Calculated properties

Compound & Symmetry & System & Theory & Remark & Result \\
\hline
C & Fd-3m & interstitial Al, charge +2, 1 unpaired electron & HSE06 & from a small supercell, whose images affect the defect strongly & distance between Al and its nearest C neighbour 1.69 angstrom; bond-stretching force constant k between Al and its nearest C neighbor 34.4 eV/Å²; Al–C distance to the 2nd nearest C atom 1.72 angstrom; k$_{stretch}$(Al–C) for the 2nd closest C atom to Al 31.8 eV/Å²; aluminum–carbon separation for the 3rd to 4th closest neighbouring carbon atoms 1.78 angstrom; spring constant for stretching between aluminum and the 3rd to 4th closest carbon atoms 23.5 eV/Å² \\
3C-silicon carbide & - & aluminum on the silicon site (AlSi), q = -1 & PBEsol & - & d(Al–C) for the 4 closest C atoms 1.97 angstrom; spring constant along the Al–C axis for each of the 4 nearest C atoms 8.8 eV/Å² \\